Calculated properties

| formula | symmetry | system | theory | ΔE_f [eV atom⁻¹] | observed |
|---|---|---|---|---|---|
| tetragonal YRhPtSi2 | No. 129 | - | GGA-PBE | -1.12 | - |
| orthorhombic MgBeF4 | No. 63 | - | r²SCAN0 | -3.72 | - |
| monoclinic YC7I2 | No. 12 | - | r²SCAN+rVV10 | -0.42 | - |
| orthorhombic K3AuO2 | No. 58 | - | HSE | -0.99 | - |
| rhombohedral Mg3Ni6SiB2 | No. 166 | - | r²SCAN | -0.42 | - |
| monoclinic MnCr4VS8 | No. 10 | - | r²SCAN | -1.11 | - |
| rhombohedral CaTiO3 | No. 148 | - | r²SCAN | -3.40 | CaTiO3 (Pnma): formation enthalpy = -1660.6 kJ/mol (298 K) |
| UNb2B4 | Immm | - | GGA-PBEsol | -0.59 | - |
| cubic Zr3Ni4Sb4 | No. 215 | - | r²SCAN | -0.71 | - |
| FeGa2S4 | I-4 | - | r²SCAN+rVV10 | -0.74 | - |
| cubic ScMgCo4 | No. 216 | - | r²SCAN | -0.16 | - |
| orthorhombic CsBiZrS4 | No. 26 | - | r²SCAN+rVV10 | -1.33 | - |
| tetragonal Li3Ni4P4 | No. 139 | - | r²SCAN | -0.65 | - |
| rhombohedral Bi4B4O3F6 | No. 155 | spin-restricted | r²SCAN+rVV10 | -2.12 | - |
| orthorhombic CeRuCu | No. 62 | - | r²SCAN | -0.23 | - |
| cubic K2FeCl6 | No. 225 | - | GGA-PBE | -1.26 | - |
| NaVH4 | P21/m | - | r²SCAN | -0.15 | - |
| Cs2TiSe3 | Cmcm | - | HSEsol | -1.44 | - |
| gamma-Ag2WO4 | Fd-3m | - | HSE | -1.26 | Ag2WO4 (phase not stated): formation enthalpy = -221.2 kcal/mol (298 K) |
| CaNi3O6 | C2/m | - | r²SCAN+rVV10 | -1.55 | - |
| monoclinic Li3FeF6 | No. 14 | - | r²SCAN+U | -2.95 | - |
| hexagonal Y2FeIr3 | No. 194 | - | r²SCAN | -0.74 | - |
| rhombohedral Li5LaGe2 | No. 166 | - | r²SCAN+rVV10 | -0.47 | - |
| triclinic LiMn2(PO4)2 | No. 1 | - | r²SCAN | -2.35 | - |
| monoclinic NaLu2RuO6 | No. 14 | - | r²SCAN | -2.61 | - |
| NaAgH2 | C2/c | - | r²SCAN | 0.00 | - |
| Rb2Sr2NF3 | R-3m | - | r²SCAN+rVV10 | -2.52 | - |
| rhombohedral Li3Pr2Mg5Bi6 | No. 160 | - | r²SCAN | -0.55 | - |
| orthorhombic Fe2AuF3 | No. 42 | - | r²SCAN+U | -1.48 | - |
| rhombohedral Be4In3Al5S16 | No. 166 | - | r²SCAN | -1.04 | - |
| monoclinic RaS2O7 | No. 15 | - | r²SCAN+rVV10 | -1.91 | - |
| rhombohedral HgReO4 | No. 166 | - | r²SCAN+rVV10 | -1.35 | - |